Within transition-state theory on optB88-vdW//r²SCAN+rVV10, the reaction Mo(NtBu)2(NMe2)2 → Mo(NtBu)2(NMe2)* + NMe2* (Mo(NtBu)2(NMe2)2 = bis(tert-butylimido)bis(dimethylamido)molybdenum) at a full inhibitor layer of aniline (bound by aniline → C6H6N* + ½ H2; 2.6 per nm²), less one molecule per cell, on bare Mo(110) (1.54 nm² cell, gas at 10 Pa) (remark: not checked against measurements; a product has no bond to the surface, and might desorb; an unconfirmed saddle; the product can fall back, so it assumes a further step that takes 1 s; with estimated vibrations) is found to have a log10 of the net rate per site in s⁻¹, ignoring competing reactions (150 °C) of -4.9, a log10 of the net rate per site in s⁻¹, ignoring competing reactions (250 °C) of -7.7 and a log10 of the net rate per site in s⁻¹, ignoring competing reactions (350 °C) of -9.6.
Within transition-state theory on rev-vdW-DF2//r²SCAN+rVV10, the reaction MoO2Cl2 → MoO2Cl* + Cl* at a full inhibitor layer of 1,2,4-triazole (bound by triazole → C2H2N3* + ½ H2; 5.6 per nm²) on bare TiN(100) slab (1.78 nm² supercell, gas pressure 10 Pa) (remark: not checked against measurements; its electronic state is in doubt; the product can fall back, so it assumes a further step that takes 1 s; with estimated vibrations) is found to have a log10 of the net rate per site in s⁻¹, ignoring competing reactions (250 °C) of -13.4, a log10 of the net rate per site in s⁻¹, ignoring competing reactions (400 °C) of -12.9 and a log10 of the net rate per site in s⁻¹, ignoring competing reactions (550 °C) of -13.1.
Within transition-state theory on ωB97M-V//r²SCAN+rVV10, the reaction [C2H5O]* + MoO2Cl2 → Cl* + [C2H5O]MoO2Cl at a full inhibitor layer of ethanol (bound by EtOH + OH* → C2H5O* + H2O; 3.4 per nm²) on amorphous WO$_{3}$ surface bearing 4.1 OH groups per square nanometer, a model of the native oxide on W metal (1.46 nm² supercell, gas pressure 10 Pa) (remark: not checked against measurements; from a constrained structure, not a true saddle; one patch of a glass that a learned potential made; the products lie above the transition state; with estimated vibrations) is found to have a log10 of the net rate per site in s⁻¹, ignoring competing reactions (250 °C) of -13.8, a log10 of the net rate per site in s⁻¹, ignoring competing reactions (400 °C) of -10.8 and a log10 of the net rate per site in s⁻¹, ignoring competing reactions (550 °C) of -8.8.
Within transition-state theory on rev-vdW-DF2//r²SCAN+rVV10, the reaction HfCp(NMe2)3 → Hf(C5H5)(NMe2)2* + NMe2* (HfCp(NMe2)3 = (cyclopentadienyl)tris(dimethylamido)hafnium) at a full inhibitor layer of diethyl sulfide (bound by Et2S → C4H9S* + ½ H2; 2.7 per nm²) on bare Cu(111) (1.48 nm² cell, gas at 10 Pa) (remark: not checked against measurements; the inhibitors move aside, over an unknown barrier; the product can fall back, so it assumes a further step that takes 1 s; with estimated vibrations) is found to have a log10 of the net rate per site in s⁻¹, ignoring competing reactions (150 °C) of -38.6, a log10 of the net rate per site in s⁻¹, ignoring competing reactions (250 °C) of -34.5 and a log10 of the net rate per site in s⁻¹, ignoring competing reactions (350 °C) of -31.7.
The reaction O-[C3H9Si]* + RuCpEt(CO)2 → O-Ru(C5H5)(CO)2* + [C3H9Si]Et (RuCpEt(CO)2 = dicarbonyl(cyclopentadienyl)(ethyl)ruthenium) at a full inhibitor layer of (dimethylamino)trimethylsilane (bound by SiMe3(NMe2) + H* → SiC3H9* + C2H7N; 2.8 per nm²) on amorphous SiO$_{2}$ surface with an OH density of 4.1 nm⁻² (1.45 nm² supercell, gas pressure 10 Pa) was studied in transition-state theory on r²SCAN+rVV10 (remark: not checked against measurements; from a constrained structure, not a true saddle; one patch of a glass that a learned potential made; the final products' energy is unknown; the slab has a lower form; with estimated vibrations), where its log10 of the net rate per site in s⁻¹, ignoring competing reactions (150 °C) equals -40.7, its log10 of the net rate per site in s⁻¹, ignoring competing reactions (250 °C) equals -33.2 and its log10 of the net rate per site in s⁻¹, ignoring competing reactions (350 °C) equals -28.0.
Within transition-state theory on r²SCAN+rVV10, the reaction [C4H10O3P]H* + Hf(MeCp)2Me(OMe) → [C4H10O3P]Hf(MeCp)2(OMe)* + CH4 (Hf(MeCp)2Me(OMe) = methoxo(methyl)bis(methylcyclopentadienyl)hafnium) at a full inhibitor layer of butylphosphonic acid (bound by BuPO3H2 → PC4H10O3* + ½ H2; 5.7 per nm²) on clean Ru(0001) (1.57 nm² supercell, gas pressure 10 Pa) (remark: not checked against measurements; from a constrained structure, not a true saddle; its electronic state is in doubt; the final products' energy is unknown; the reference layer relaxed to a lower form; with estimated vibrations) is found to have a log10 of the net rate per site in s⁻¹, ignoring competing reactions (150 °C) of -75.5, a log10 of the net rate per site in s⁻¹, ignoring competing reactions (250 °C) of -61.9 and a log10 of the net rate per site in s⁻¹, ignoring competing reactions (350 °C) of -52.7.
Within transition-state theory on rev-vdW-DF2//r²SCAN+rVV10, the reaction HfI4 → HfI3* + I* at a full inhibitor layer of butylphosphonic acid (bound by BuPO3H2 → PC4H10O3* + ½ H2; 5.4 per nm²), less one molecule per cell, on bare W(110) (1.48 nm² cell, gas at 10 Pa) (remark: not checked against measurements; from a constrained structure, not a true saddle; the inhibitors move aside, over an unknown barrier; the product can fall back, so it assumes a further step that takes 1 s; the reference layer relaxed to a lower form; the top may be a constrained point on the way into the layer; with estimated vibrations) is found to have a log10 of the net rate per site in s⁻¹, ignoring competing reactions (150 °C) of -23.8, a log10 of the net rate per site in s⁻¹, ignoring competing reactions (250 °C) of -22.0 and a log10 of the net rate per site in s⁻¹, ignoring competing reactions (350 °C) of -20.8.
Within transition-state theory on r²SCAN+rVV10, the reaction O-[C3H9Si]* + Ru(EtCp)2 → O-Ru(EtCp)* + [C3H9Si]EtCp (Ru(EtCp)2 = bis(ethylcyclopentadienyl)ruthenium) at a full inhibitor layer of (dimethylamino)trimethylsilane (bound by SiMe3(NMe2) + H* → SiC3H9* + C2H7N; 3.9 per nm²), less one molecule per cell, on amorphous Ta$_{2}$O$_{5}$ surface with an OH density of 4.7 nm⁻² (1.27 nm² supercell, gas pressure 10 Pa) (remark: not checked against measurements; a higher saddle may lie on the way; crowded by its periodic images; from a constrained structure, not a true saddle; one patch of a glass that a learned potential made; the slab has a lower form; with estimated vibrations) is found to have a log10 of the net rate per site in s⁻¹, ignoring competing reactions (150 °C) of -31.5, a log10 of the net rate per site in s⁻¹, ignoring competing reactions (250 °C) of -25.6 and a log10 of the net rate per site in s⁻¹, ignoring competing reactions (350 °C) of -21.8.
Within transition-state theory on r²SCAN+rVV10, the reaction N-H* + MoO2Br2 → N-MoO2Br* + HBr on amorphous Si$_{3}$N$_{4}$ with 4.3 NH$_{2}$ and 4.3 NH per 100 Å² of surface (1.16 nm² supercell, gas pressure 10 Pa) (remark: this method missed its lab check on sticking probabilities; its edge-sharing tetrahedra may be unusually reactive; one patch of a glass that a learned potential made; the adsorbed by-product has given its proton to another atom; the slab has a lower form; with estimated vibrations) is found to have a log10 of the net rate per site in s⁻¹, ignoring competing reactions (150 °C) of 0.9, a log10 of the net rate per site in s⁻¹, ignoring competing reactions (250 °C) of 3.1, a log10 of the net rate per site in s⁻¹, ignoring competing reactions (350 °C) of 3.0 and a log10 of the net rate per site in s⁻¹, ignoring competing reactions (450 °C) of 2.8.
Within transition-state theory on r²SCAN+rVV10, the reaction [C4H9S]* + Ru(EtCp)2 → EtCp* + [C4H9S]Ru(EtCp)* (Ru(EtCp)2 = bis(ethylcyclopentadienyl)ruthenium) at a full inhibitor layer of butanethiol (bound by BuSH + OH* → C4H9S* + H2O; 3.0 per nm²), less one molecule per cell, on hydroxylated monoclinic ZrO2(-111), with 4.5 bridging OH per nm² (1.33 nm² cell, gas at 10 Pa) (remark: not checked against measurements; from a constrained structure, not a true saddle; the product can fall back, so it assumes a further step that takes 1 s; the separated products may be too high; with estimated vibrations) is found to have a log10 of the net rate per site in s⁻¹, ignoring competing reactions (150 °C) of -22.8, a log10 of the net rate per site in s⁻¹, ignoring competing reactions (250 °C) of -21.3 and a log10 of the net rate per site in s⁻¹, ignoring competing reactions (350 °C) of -20.3.
Within transition-state theory on r²SCAN+rVV10, the reaction Hf(NMe2)4 → C8H23HfN4* + H* (by C-H scission; Hf(NMe2)4 = tetrakis(dimethylamido)hafnium) at a full inhibitor layer of (dimethylamino)trimethylsilane (bound by SiMe3(NMe2) → SiC5H14N* + ½ H2; 2.0 per nm²) on clean Co(0001) (1.47 nm² supercell, gas pressure 10 Pa) (remark: not checked against measurements; an unconfirmed saddle; assumes that the H is carried off; the inhibitors move aside, over an unknown barrier; with estimated vibrations) is found to have a log10 of the net rate per site in s⁻¹, ignoring competing reactions (150 °C) of -7.8, a log10 of the net rate per site in s⁻¹, ignoring competing reactions (250 °C) of -7.4 and a log10 of the net rate per site in s⁻¹, ignoring competing reactions (350 °C) of -7.0.
The reaction O-H* + HfI4 → O-HfI3* + HI at a full inhibitor layer of butanethiol (bound by BuSH + OH* → C4H9S* + H2O; 3.3 per nm²), less one molecule per cell, on amorphous HfO$_{2}$ surface with an OH density of 6.7 nm⁻² (1.19 nm² supercell, gas pressure 10 Pa) was studied in transition-state theory on r²SCAN+rVV10 (remark: not checked against measurements; an unconfirmed saddle; one patch of a glass that a learned potential made; the separated products may be too high; with estimated vibrations), where its log10 of the net rate per site in s⁻¹, ignoring competing reactions (150 °C) equals 3.1, its log10 of the net rate per site in s⁻¹, ignoring competing reactions (250 °C) equals 3.9 and its log10 of the net rate per site in s⁻¹, ignoring competing reactions (350 °C) equals 3.8.